First-principles data

1. Mg3N2 (P-3m1): AFQMC cohesive energy 3.679 eV/atom [experimental value: Mg3N2 (Ia-3): cohesive energy 439.58 kcal/mol, or 3.8124 eV per atom (0 K)]